First-principles data

Cs3AuGe4(100) slab (Pmmn), 10.7 Å slab by HSE06 -> E_vac − E_VBM 2.7 eV
BeGeN2(010) slab (Pna2_1), 8.9 Å slab by r²SCAN+rVV10 -> E_vac − E_VBM 6.2 eV
ordered In0.6Al0.4P(010) slab (C2/m), 3.7 Å slab by PBEsol -> E_vac − E_VBM 4.8 eV
HgSnS(010) slab (P2_1/m), 11.9 Å slab by HSE06 -> E_vac − E_VBM 4.2 eV
MgMn2O8 (P-3m1), sheet, 1 layer by HSEsol -> E_vac − E_VBM 9.4 eV
SrPtO3(11-20) slab (R-3), 11.1 Å slab by r²SCAN -> E_vac − E_VBM 4.7 eV
CaTi2WO8(100) slab (C2/m), 7.0 Å slab by HSE06 -> E_vac − E_VBM 8.3 eV
Mg2HgZnS4(11-20) slab (P3m1), 9.9 Å slab by HSEsol -> E_vac − E_VBM 6.4 eV
TlTaF6(11-20) slab (R-3m), 7.8 Å slab by MS1 -> E_vac − E_VBM 8.9 eV
ScSeS(100) slab (P2_1), 7.4 Å slab by PBEsol (remark: doubtful: the cells may differ in a second way, such as a distortion that only some of them made, so their differences needn't come from the stated change) -> E_vac − E_VBM 4.6 eV
Hf2PtS3Se3, sheet by LDA (remark: doubtful) -> E_vac − E_VBM 6.0 eV
W5S7Se3, sheet by r²SCAN (remark: doubtful) -> E_vac − E_VBM 5.6 eV
Ag2HgSiSe3Te(010) slab (Cm), 16.7 Å slab by LDA -> E_vac − E_VBM 5.8 eV
Cd2ZnS2Te(010) slab (Imm2), 4.2 Å slab by SG4 -> E_vac − E_VBM 4.9 eV
Cs2TlSb(100) slab (Imm2), 11.5 Å slab by PBEsol -> E_vac − E_VBM 2.2 eV
La4N2O3(010) slab (C2/m), 7.3 Å slab by PBEsol -> E_vac − E_VBM 3.0 eV
MgCd2Hg2S5(100) slab (I-4m2), 8.3 Å slab by HISS+SOC -> E_vac − E_VBM 6.8 eV
LaAl3O6(001) slab (C2/c), 10.9 Å slab by r²SCAN+D3(BJ)-ATM -> E_vac − E_VBM 6.1 eV
USbAsO6 (Cm), sheet, 2-layer slab by r²SCAN+D3(BJ)-ATM (remark: doubtful) -> E_vac − E_VBM 5.7 eV
NaGeP(11-20) slab (P6_3mc), 10.9 Å slab by LDA -> E_vac − E_VBM 3.8 eV
SrYAuSe3 (P21/m), (010) surface, 6.1 Å film by optB88-vdW -> E_vac − E_VBM 4.7 eV
RbZnP(11-20) slab (P6_3/mmc), 4.1 Å slab by optPBE-vdW -> E_vac − E_VBM 2.9 eV
PbZnTe2 (P3m1), sheet, 1-layer by r²SCAN (remark: doubtful) -> E_vac − E_VBM 5.8 eV
CsCl-type KF(110) slab, 6.7 Å slab by HSE06 -> E_vac − E_VBM 6.8 eV [measured: KF (Fm-3m): ionisation energy = 10.44 eV (photoelectric threshold)]
InSiTe3, Ga_{In} center in a sheet, on 1 of 6 sublattice sites by PBEsol -> E_vac − E_VBM 5.2 eV
Cs2AgCuBr6 (I4/mmm), (100) surface, 3.7 Å film by r²SCAN -> E_vac − E_VBM 6.2 eV
YCuS2(100) slab (Pnma), 13.3 Å slab by SOGGA -> E_vac − E_VBM 5.4 eV
HgP2(001) slab (P4_32_12), 19.6 Å slab by HSE06 -> E_vac − E_VBM 5.1 eV
VAlO3(100) slab (P2_1/m), 9.8 Å slab by vdW-DF2 (remark: not the ground state) -> E_vac − E_VBM 4.9 eV
KLiO(001) slab (Cmce), 12.8 Å slab by PBEsol -> E_vac − E_VBM 4.1 eV
CoPSe (P213), (001) surface, 13.8 Å film by PBEsol -> E_vac − E_VBM 5.0 eV
NaYTl2Cl6(11-20) slab (R-3), 3.8 Å slab by PBEsol -> E_vac − E_VBM 6.2 eV